DFT results

According to vdW-DF3-opt1, Ge2CdBi2 (I4/mmm) (on the lattice of Sn2CdBi2) has an electronic density of states near the Fermi level (within about 0.2 eV) of 0.560 states/eV per atom.

At the DFT (LDA) level, Zr3GeP (Cmcm) shows an electronic density of states near the Fermi level (within about 0.2 eV) of 0.695 states/eV per atom.

At the r²SCAN+SOC level, Y2Ir6B (Fm-3m, No. 225) shows an electronic density of states near the Fermi level (within about 0.2 eV) of 0.481 states/eV per atom.

At the DFT (LDA) level, B2 NiMn (Pm-3m) (+1% biaxial strain in the (001) plane) shows an electronic density of states near the Fermi level (within about 0.2 eV) of 0.942 states/eV per atom, an average Fermi velocity of 3.032 10⁵ m/s, a spin polarisation in the vicinity of the Fermi level of -40.11 %, a maximum atom-resolved spin moment of 3.280 Bohr magnetons, a MCA energy (positive for easy-axis anisotropy) of 0.032 meV per atom and a magnetocrystalline anisotropy constant K (K > 0 for an easy axis) of 0.446 MJ/m³.